* KSc2NbO6 (C2/m): r²SCAN average volume per atom 13 Å^3/atom